Calculated properties

Q: What does GGA-PBEsol give for the band of the O-H stretch of weakly hydrogen-bonded OH bonded to Si (the lower in wavenumber of 2 such; one mode per cell) at the reacting site before the step O-SiMe3* + HfCl4 → O-HfCl3* + SiMe3Cl (earlier: SiMe3(NMe2) binds at O-H and loses NMe2 as HNMe2) on low-cristobalite SiO$_{2}$(101) (single-silanol coverage: 4.9 nm⁻²) (1.6 nm² per periodic cell) (remark: not checked against measurements)?
A: The out-of-plane IR intensity per cell is 11 km/mol.

Task: estimate the rev-vdW-DF2 result for the band of the antisymmetric Ru-C stretch of CH bonded to two C and Ru (one mode per cell) at the reacting site after the step O-H* + RuCp2 → O-Ru(C5H5)* + CpH on ($\bar{1}$11) facet of monoclinic HfO$_{2}$ hydroxylated to 2.3 terminal and 2.3 bridging OH sites per nm² (1.3 nm² per periodic cell) (remark: not checked against measurements; the product may have lower forms; less sure, as it couples to atoms that were held).
Answer: out-of-plane IR intensity per cell 6.6 km/mol

Q: What does GGA-PBEsol give for the band of the rock of CH3 bonded to C (mixed with the skeletal bend at Mo bonded to four N; the 4th highest in wavenumber of 4 such; one mode per cell) at the reacting site after the step N-H* + Mo(NtBu)2(NMe2)2 → N-Mo(NtBu)2(NMe2)* + HNMe2 on NH$_{2}$/NH-terminated β-Si$_{3}$N$_{4}$(0001) (6.0 NH$_{2}$ nm⁻², 6.0 NH nm⁻²) (1.5 nm² per periodic cell) (remark: not checked against measurements; the product may have lower forms; less sure, as it couples to atoms that were held; rough, from few k-points)?
A: The total in-plane IR intensity per cell (both components added) is 1.0 km/mol.

Q: What does r2SCAN+rVV10 give for the band of the O-H stretch of weakly hydrogen-bonded OH bonded to Ga (one mode per cell) at the reacting site before the step O-H* + Si(OEt)4 → O-Si(OEt)3* + EtOH on amorphous InGaZnO$_{4}$ with 6.9 OH/nm² (1.2 nm² per periodic cell) (remark: not checked against measurements; one small patch, and a learned potential made the glass)?
A: The out-of-plane IR intensity per cell is 1.0 km/mol.